Computed values

When a (001)-oriented CuNi40IrTe32 surface (space group Pm) is calculated with RPBE (remark: on the CuIrTe6 side of (001), nearest to Ir), the barrier to splitting gaseous H2 in RPBE is 0.34 eV and the transition-state energy for splitting H2 in RPBE is 0.34 eV. We ran RPBE on the (001) surface of RhSiTe (space group Pbca) (remark: on (001), next to Rh) and found that its barrier to splitting gaseous H2 in RPBE is 0.24 eV, its transition-state energy for splitting H2 in RPBE is 0.24 eV and its energy of H2's fragments side by side in RPBE is 0.21 eV. We ran RPBE on a (001)-oriented ZrRh2SnSb2 surface (space group P-4m2) (remark: on (001), next to Rh) and found that its barrier to splitting gaseous H2 in RPBE is 0.23 eV, its transition-state energy for splitting H2 in RPBE is 0.23 eV and its energy of H2's fragments side by side in RPBE is 0.21 eV. We ran RPBE on a (111)-oriented ordered Cu3Ga0.75Al0.25 surface (space group Im-3m) (remark: on (111), next to Cu) and found that its barrier to splitting gaseous H2 in RPBE is 0.97 eV and its transition-state energy for splitting H2 in RPBE is 0.97 eV. When the (111) surface of L12 PdCu3 (space group Pm-3m) is calculated with RPBE (remark: on (111), next to Pd), the barrier to splitting gaseous H2 in RPBE is 0.34 eV and the transition-state energy for splitting H2 in RPBE is 0.34 eV. When a (010)-oriented Fe13Cu2Si4 surface (space group Cmcm) is calculated with RPBE (remark: on (010), next to Cu), the barrier to splitting gaseous H2 in RPBE is 0.90 eV. When the (111) surface of Ca2SnO4 (space group Pbam) is calculated with RPBE (remark: on (111), nearest to Ca and O), the barrier to splitting gaseous H2 in RPBE is 0.21 eV and the transition-state energy for splitting H2 in RPBE is 0.21 eV. When a (101)-oriented CoRhGe2 surface (space group Pmn21) is calculated with RPBE (remark: on the second side of (101), nearest to Co), the barrier to splitting gaseous H2 in RPBE is 0.13 eV. We ran RPBE on a (010)-oriented CrB-type scandium monosilicide surface (space group Cmcm) (remark: on (010), next to Sc and Si) and found that its barrier to splitting gaseous H2 in RPBE is 0.68 eV and its transition-state energy for splitting H2 in RPBE is 0.68 eV. We ran RPBE on the (10-11) surface of C40 TiSi2 (space group P6222) (remark: on (10−11), next to Ti) and found that its barrier to splitting gaseous H2 in RPBE is 0.35 eV and its transition-state energy for splitting H2 in RPBE is 0.35 eV. We ran RPBE on a (001)-oriented Ti2Ta3Ni13Te2 surface (space group P-4m2) (remark: on (001), nearest to Ti) and found that its barrier to splitting gaseous H2 in RPBE is 2.04 eV and its transition-state energy for splitting H2 in RPBE is 2.04 eV. When a (0001)-oriented Ir5Pt6Cu4 surface (space group P-3m1) is calculated with RPBE (remark: on (0001), next to Pt), the barrier to splitting gaseous H2 in RPBE is 0.55 eV, the transition-state energy for splitting H2 in RPBE is 0.55 eV and the energy of H2's fragments side by side in RPBE is -0.29 eV. When a (0001)-oriented Sr3Ni4 surface (space group R-3m) is calculated with RPBE (remark: on (0001), next to Sr), the barrier to splitting gaseous H2 in RPBE is 0.44 eV, the transition-state energy for splitting H2 in RPBE is 0.44 eV and the energy of H2's fragments side by side in RPBE is -0.79 eV.